Computed values

bond scission of adsorbed CH3C(C)C(C)CH2 that gives CH3C(C)C(C)CH* and H* on ruthenium (10-11)
functional: rev-vdW-DF2
remark: not checked against measurements
reaction energy (each species adsorbed separately): 0.01 eV

methylated a-SiO2 slab modeling SiOCH, bearing 2.8 Si-CH3 groups and 1.4 OH groups per nm², reaction O-H* + Al(iBu)3 → O-Al(iBu)2* + isobutane (Al(iBu)3 = triisobutylaluminium), 1.45 nm² cell
functional: optB88-vdW//r2SCAN+rVV10
remark: not checked against measurements; one patch of a glass that a learned potential made; the slab may have a lower form
reaction energy (from the separated reactants to the adsorbed products): -3.05 eV
reaction energy (from the separated reactants to the separated products): -2.54 eV
desorption energy of the gaseous product: 0.51 eV

dissociation of adsorbed Al(CH3CH(CH2)CH3)(Cp) into adsorbed Al(CH3CH(CH2)CH3) and adsorbed Cp on the Al/Sc-terminated Al3Sc(111) surface
functional: RPBE//rev-vdW-DF2
remark: this method puts whole depositions too far uphill
reaction energy (each species adsorbed separately): -0.95 eV

NH2/NH-terminated amorphous Si3N4 (4.3 NH2/nm², 4.3 NH/nm²), reaction [C2H3O2]* + MoO2(acac)2 → acac* + [C2H3O2]MoO2(acac) (MoO2(acac)2 = bis(acetylacetonato)dioxomolybdenum) at a full inhibitor layer of acetic acid (bound by AcOH + NH2* → C2H3O2* + NH3; 4.3 per nm²), less one molecule per cell,, 1.16 nm² cell
functional: r2SCAN+rVV10
remark: not checked against measurements; its edge-sharing tetrahedra may be unusually reactive; one patch of a glass that a learned potential made; the slab has a lower form
reaction energy (from the separated reactants to the separated products): 0.58 eV

clean (001) surface of C54-TiSi2, reaction MoF6 → MoF5* + F* (with further changes of bonds), 1.57 nm² cell
functional: rev-vdW-DF2//r2SCAN+rVV10
remark: not checked against measurements; other bonds change too; the slab has a lower form
reaction energy (from the separated reactants to the adsorbed products): -4.75 eV

Ge(001)-(2×1) with no spectator adsorbates around the reaction site, reaction SiH2CH3* → SiH2* + CH3* (decomposition of an adsorbed fragment; the group's CH3 moves to a surface Ge atom that is two bonds from its site, and its Si atom bonds to a surface Ge atom that is two bonds from its site) at the two atoms of one dimer (Ge-SiH2CH3 and Ge-H), 2.56 nm² cell
functional: RPBE//r2SCAN+rVV10
remark: not checked against measurements; a state with two lone dangling bonds may have a lower, spin-polarized form
reaction energy: 0.67 eV

*CH3N(CH2)CH2C(CH2)O + *O → *CH2N(CH2)CH2C(CH2)O + *OH on Cu(111)
functional: r2SCAN+rVV10//rev-vdW-DF2
remark: not checked against measurements
reaction energy (each species adsorbed separately): 0.23 eV

amorphous Si2N2O (1.7 NH2/nm², 3.4 OH/nm², 3.4 NH/nm²), reaction N-H* + SiH3Cl → N-SiH3* + HCl, 1.18 nm² cell
functional: HSE06-D3(BJ)//r2SCAN+rVV10
remark: not checked against measurements; its edge-sharing tetrahedra may be unusually reactive; one patch of a glass that a learned potential made; the adsorbed by-product has given its proton to another atom; the slab has a lower form
reaction energy (from the separated reactants to the adsorbed products): -0.62 eV
desorption energy of the gaseous product: 0.95 eV